Computed values

formula; space group; functional; lowest optical phonon at the zone centre (negative if imaginary) [cm⁻¹]
C₈H₈BrNO₂; #4; r2SCAN+D3(BJ); 26.20